First-principles data

Formula & Symmetry & System & Method & Remark & Lowest resonant phonon-scattering frequency, sharp or broad, from the scattering phase shifts [THz] \\
\hline
4H-SiC & P63mc & Pd on Si's site, 4H polytype, hexagonal (h) Si site, charge +2 & r2SCAN + T-matrix & not checked against measurements; the defect's scattering is probably a little low; a charged defect's resonance can depend on the cell's size & 4.2 \\